Compound  Case  Functional  Remark  Final-state contribution to the Al 2p3/2 core-level shift relative to the substrate peak [eV]
F-covered AlN(0001) (3 F per 4 topmost Al)  surface Al atom (bonded to 3 N and F; 1.8 Å below the adsorbate-free surface's top heavy atom) beside intact adsorbed H2O, coverage 1.00 per nm²  r2SCAN ΔSCF on r2SCAN+rVV10 geometries  its lab check passed, but had no case like this; the slab has an unscreened polarization field; a bond of the surface opens  0.28